Within r²SCAN, a Zn atom (bonded to 4 O; 3.52 Å from the defect) at an O vacancy (charge +2; the missing O was bonded to 1 In, 1 Ga and 1 Zn; nearest metals Zn at 1.7 Å, In at 2.3 Å, Ga at 2.3 Å, Ga at 3.3 Å and Zn at 3.5 Å) in low-density a-InGaZnO4 model with ρ = 4.75 g·cm⁻³ (remark: such values missed their lab check; a learned potential made the glass) is found to have a quadrupole coupling C_Q of ⁶⁷Zn of -31.5 MHz and a field-gradient asymmetry η of 0.49. Ru-site Al in amorphous Ru50Ta50 (mean across local environments, one per site) was studied in r²SCAN (remark: this method missed its lab check; a learned potential made the glass; only 1 site gave a value; sites were chosen for an easy hop of the host's atom), where its activation energy of the vacancy hop relative to Ru's own (barrier difference less binding) equals -0.14 eV. A nearest-neighbor N_{O}–Si_{Hf} pair in monoclinic HfO2 (P2_1/c) (charge +2, spin 1/2, on the O site with 3 Hf at a mean 2.08 Å, about C1 symmetry, nucleus: Si with 4 O at 1.71 to 1.78 Å and 1 N at 1.82 Å, part of the defect, 1.82 Å from the atom with the most spin) was studied in PBEsol on HSE06 geometries, where its net spin on the atom (in its Voronoi cell) equals 0.000 electrons. Within r2SCAN+rVV10, H2O2 adsorbed on 4H-SiC(0001), with one H on each top Si atom (coverage 1.02 per nm², reacted: split into OH (with H from the surface, on Si) and OH2 (unbound), 1 O-O and 1 O-H bonds opened and 1 O-H bond formed) (remark: not checked against measurements; other products may be lower) is found to have a reactive adsorption energy from the gas (negative if exothermic) of -4.99 eV. Within DD-PBE0 on HSE06 geometries, a nearest-neighbor Cl_{O}–V_{O} pair in monoclinic ZrO2 (charge -2, spin 1/2, on the O site with 4 Zr at a mean 2.21 Å and the O site with 3 Zr at a mean 2.09 Å, about C1 symmetry, nucleus: Zr with 7 O at 2.06 to 2.25 Å, 3.44 Å from the atom with the most spin) (remark: hardly checked against measurements for such a metal; the orbital term is left out, and may be large; the isotropic part lacks core polarization) is found to have an axial ⁹¹Zr hyperfine coupling b (A∥ = a + 2b) of 0.33 MHz. Within PBE0-D3(BJ)/SMD//B3LYP-D4 with no outer waters, the aqueous conversion of [FeF3(H2O)2]⁻ (trigonal bipyramidal, quintet) to [FeF3(H2O)]⁻ (tetrahedral, quintet) (reaction balanced with liquid water) (remark: not checked against measurements) is found to have a standard Gibbs energy change at 25 °C of -10.4 kJ/mol. Within r2SCAN-D4//ωB97X-D3(BJ), the gas-phase dissociative ionization e⁻ + GeFCl2 → GeFCl + Cl⁺ + 2 e⁻ (remark: not checked against measurements) is found to have a thermochemical threshold energy at 0 K of 15.04 eV. 3-atom Ta cluster on clean Ge(100), p(2×2) asymmetric-dimer reconstruction (energetically lowest form found, including reactive binding to the surface) was studied in rev-vdW-DF2 (remark: the same calculation in r2SCAN+rVV10 missed its lab check; may include a change of the surface itself; an atom lies within the surface; it reacts with the surface, and a lower structure may well be missing), where its binding energy per atom against isolated adatoms (positive if bound) equals 0.81 eV, its energy per atom relative to the bulk metal equals 0.82 eV and its binding energy per atom against free atoms (positive if bound) equals 7.43 eV. Within GGA-PBEsol, randomly distributed substitutional Si on Pt sites in platinum silicide (PtSi) (Pnma) (Pt-site fraction 12%, overall site fraction 6.0/100) (remark: the perfect host distorts too; many defects may have changed form on relaxing) is found to have a shortest distance from Pt to the nearest Pt of 2.73 Å, a shortest distance from Pt to the nearest Si of 2.34 Å and a shortest distance from Si to the nearest Si of 2.28 Å. Fe adatom on free-standing DV-graphene with 4 rim C atoms exchanged for N was studied in r2SCAN+rVV10 (remark: not checked against measurements; the atom falls into the opening, which then holds it; leaving the opening costs more), where its barrier to pass through the sheet from where it lands equals 0.00 eV. Within transition-state theory on rev-vdW-DF2//r2SCAN+rVV10, the reaction HfCl4 → HfCl3* + Cl* on clean TiC(100) (supercell area 1.21 nm², p_gas = 10 Pa) (remark: this method missed its lab check on sticking probabilities; the product can fall back, so it assumes a further step that takes 1 s) is found to have a log10 of the net rate per site in s⁻¹, ignoring competing reactions (150 °C) of -16.6, a log10 of the net rate per site in s⁻¹, ignoring competing reactions (250 °C) of -13.1, a log10 of the net rate per site in s⁻¹, ignoring competing reactions (350 °C) of -10.8 and a log10 of the net rate per site in s⁻¹, ignoring competing reactions (450 °C) of -9.1. Within harmonic transition-state theory on optB88-vdW//rev-vdW-DF2, the reaction cyclo[C(CC)CHCHCCHCH]* + O* → cyclo[C(CC)CCHCCHCH]* + OH* on Ru(10-11) (remark: the same calculation in rev-vdW-DF2 missed its lab check on barriers) is found to have a log10 of the forward rate constant in s⁻¹ (200 °C, per site at unit coverages) of -5.6, a log10 of the forward rate constant in s⁻¹ (300 °C, per site at unit coverages) of -2.3, a log10 of the forward rate constant in s⁻¹ (400 °C, per site at unit coverages) of 0.0 and a log10 of the backward rate constant in s⁻¹ (300 °C, per site at unit coverages) of 3.5. a stack of monoclinic HfO2(001) between TaC(001) electrodes (int. 2) was studied in HSE (remark: one small model of the interface; this method failed its lab check), where its electron barrier from the Fermi level to the oxide's CBM equals 0.99 eV. Within rev-vdW-DF2, CCHCHCO adsorbed on Mo(110) is found to have a shortest bond from adsorbate C to surface Mo of 2.01 Å, a shortest bond from adsorbate O to surface Mo of 2.13 Å, a longest C-C bond length within the adsorbate of 1.44 Å, a C-H bond length within the adsorbate of 1.09 Å and a C-O bond length within the adsorbate of 1.38 Å. Within r²SCAN, Rh (fcc) sigma-3 (111)[1-10] symmetric tilt grain boundary containing H (solute at its minimum-energy site, area per solute 0.75 nm²) is found to have a shortest H-Rh distance from the solute of 1.94 Å, a Bader charge of the H solute of -0.11 e and a Voronoi volume of the H solute of 7.3 Å³. Within harmonic transition-state theory on optB88-vdW//rev-vdW-DF2, the decomposition of CH3NH2* into CH3NH* and H* over Si/Ti-terminated TiSi2(131) in the C54 phase (lattice constants ordered a < b < c) (remark: the same calculation in rev-vdW-DF2 missed its lab check on barriers) is found to have a log10 of the forward rate constant in s⁻¹ (200 °C) of 4.3, a log10 of the forward rate constant in s⁻¹ (300 °C) of 5.8, a log10 of the forward rate constant in s⁻¹ (400 °C) of 6.8, a log10 of the backward rate constant in s⁻¹ (300 °C, per site at unit coverages) of 6.3 and a log10 of the reaction probability per collision from the gas (300 °C) of 0.0. A surface Ni atom (bonded to 6 Al and 4 Ni, and to I of the adsorbate; 0.1 Å below the adsorbate-free surface's top heavy atom; one of 2 alike) beside intact adsorbed TiI4 on clean NiAl(110) (coverage = 1.08/nm2) was studied in r2SCAN on r2SCAN+rVV10 geometries (remark: at best metastable, as a reacted form is lower), where its Bader charge of Ni (ground state) equals -1.35 e and its Bader charge of Ni (with the core hole, counting its charge) equals -0.56 e. Within r2SCAN+rVV10//rev-vdW-DF2, the reaction Ru(acac)2* → Ru(CH3C(O)CC(CH3)O)(acac)* + H* on Ru/Si-terminated CsCl-type RuSi(110) (acac: acetylacetonate) (remark: the same calculation in rev-vdW-DF2 missed its lab check) is found to have an activation barrier from the adsorbed reactant of 2.14 eV. Within r2SCAN ΔSCF on r2SCAN+rVV10 geometries, a Br atom (in Br3Ti; bonded to Ti, and to Si of the surface; one of 2 alike) of reacted TiBr4 (split into Br3Ti (on Si) and Br (on Si)) on bare Si(100) p(2×2) surface with tilted dimers (coverage = 0.85/nm2) (remark: not checked against measurements; other products may be lower) is found to have a core-level Br 3d5/2 binding-energy shift (relative to Br bonded to Ti in gaseous TiBr4) of -1.12 eV, an initial-state part of the Br 3d5/2 shift (relative to Br bonded to Ti in gaseous TiBr4) of 0.75 eV and a final-state (screening) part of the Br 3d5/2 shift (relative to Br bonded to Ti in gaseous TiBr4) of -1.87 eV. Within ωB97X-D3(BJ), an intermediate of the gas-phase ligand exchange Ni(CH2CHCH2)Cp + AlCl3 → NiCpCl + Al(CH2CHCH2)Cl2 (singlet, with both the reactant and the product bonds) (remark: spin-contaminated) is found to have a Ni-C distance (bond that the reaction breaks) of 2.07 Å, a Ni-C Mayer bond order (bond that the reaction breaks) of 1.04, a Al-Cl distance (bond that the reaction breaks) of 2.25 Å, a Al-Cl Mayer bond order (bond that the reaction breaks) of 0.69, a Ni-Cl distance (bond that the reaction forms) of 2.25 Å and a Ni-Cl Mayer bond order (bond that the reaction forms) of 0.59. Within PW6B95-D3(BJ)//ωB97X-D3(BJ), the bimolecular gas-phase exchange MoO2F2 + AlH3 → MoH(O)2F + AlH2F (remark: not checked against measurements) is found to have a transition-state enthalpy at 298 K (relative to the separated reactants, singlet path, step 2 of 2) of -102.2 kJ/mol. An F atom (bonded to Cl; accepting an H bond from N; one of 3 alike) of intact adsorbed ClF3 on Si3N4(0001) (β phase, NH2: 6.0 nm⁻², NH: 6.0 nm⁻²) (coverage = 0.67/nm2) was studied in r2SCAN on r2SCAN+rVV10 geometries (remark: at best metastable, as a reacted form is lower), where its Bader charge of F (ground state) equals -0.55 e and its range of the initial-state F 1s shifts over the like atoms (highest less lowest) equals 0.36 eV. Within r²SCAN, Mn_{Ga} in β-Ga2O3 (C2/m) (at the Ga site with 6 O neighbors (average distance 2.00 Å), spin moment 3 μB in the +1 charge state and 4 μB in the 0 charge state) (remark: the host also self-traps holes; such barriers missed their lab check, and real ones can be far lower) is found to have a classical capture barrier from the configuration-coordinate curves (hole capture at charge 0) of 0.14 eV and a Marcus capture barrier (hole capture at charge 0) of 0.10 eV. Within HSE06-D3//r2SCAN+rVV10, NH adsorbed on hydroxylated α-Al2O3(0001), with 15.3 bridging OH per nm² (coverage 0.73 per nm², intact) (remark: not checked against measurements; at best metastable, as a reacted form is lower in r2SCAN+rVV10) is found to have an adsorption energy (negative if bound) of -0.53 eV. the gas-phase dissociative ionization e⁻ + CoCp(C2H4) → CoCp + C2H4⁺ + 2 e⁻ was studied in B2GP-PLYP-D3(BJ)//ωB97X-D3(BJ) (remark: not checked against measurements; spin-contaminated), where its thermochemical threshold energy at 0 K equals 11.62 eV. Within RPBE//r2SCAN+rVV10, the reaction SiH4(g) → SiH3* + H* (dissociative adsorption) at the two atoms of one dimer (bare Si and bare Si) on clean Si(001)-2×1, with one Ga atom in the nearest like top site that isn't bonded to the site (2.36 nm² cell) (remark: not checked against measurements) is found to have an adsorption energy before reaction (negative if bound) of 0.15 eV and a reaction energy (from the separated reactants to the product) of -1.70 eV. the gas-phase dissociation BMeBr⁻ → BBr⁻ + CH3 was studied in ωB97M-V//ωB97X-D3(BJ) (remark: not checked against measurements), where its dissociation energy at 0 K equals 3.53 eV. Within r2SCAN+rVV10, α-quartz SiO2(0001) with 9.7 geminal silanols per nm², after replacing 9.7 OH per nm² by F (surface unit cell of 1.44 nm²) is found to have a mean Bader charge before the modification (surface Si bonded to 2 F of the added atoms) of 3.34 e, a mean Bader charge after the modification (surface Si bonded to 2 F of the added atoms) of 3.38 e, a mean length of the intact back bonds to O before the modification (surface Si bonded to 2 F of the added atoms) of 1.620 Å and a mean length of the intact back bonds to O after the modification (surface Si bonded to 2 F of the added atoms) of 1.606 Å. Within PBEsol ΔSCF on r2SCAN+rVV10 geometries, a surface W atom (bonded to 3 C; level with the surface's top heavy atom; one of 12 alike) of bare WC(0001), ending in W (remark: its lab check passed, but had no case like this; the slab is probably too thin, so it may be 0.4 eV off; its calibration, in a metal, may not carry over) is found to have a core-level W 4f7/2 binding energy (from the Fermi level, calibrated to one measured line) of 31.35 eV. Within LAK on r2SCAN geometries, an O atom (bonded to 1 In and 3 Zn; 3.78 Å from the defect) at interstitial H (charge +1; as a hydroxyl; nearest metals Zn at 2.5 Å, Zn at 2.5 Å, Zn at 2.6 Å, Zn at 2.6 Å and Zn at 2.6 Å) in amorphous In-Zn oxide (In:Zn = 1:3) (remark: such values missed their lab check; a learned potential made the glass; includes a lasting rearrangement of the glass) is found to have a quadrupole coupling C_Q of ¹⁷O of -2.30 MHz. Within scalar-relativistic r2SCAN, a two-atom system of uncharged Mo and In in free space (lowest-energy state found, classical scattering from the repulsive branch, as a function of c.m. collision energy) (remark: not checked against measurements) is found to have a momentum-transfer cross section (at 100 eV) of 5.27 Å², a momentum-transfer cross section (at 300 eV) of 3.28 Å², a momentum-transfer cross section (at 1000 eV) of 1.85 Å² and a momentum-transfer cross section (at 3000 eV) of 1.01 Å². Within GGA-PBEsol, Pca2₁ HfO2 with 3.12% Mg on cation sites, compensated by vacancies on 1.56% of O sites (stress-free, single Hf31MgO63 special quasirandom structure, lowest-barrier path found without constraints for polarization reversal in 32 formula units) (remark: not checked against measurements) is found to have a switching barrier of 53.4 meV per formula unit.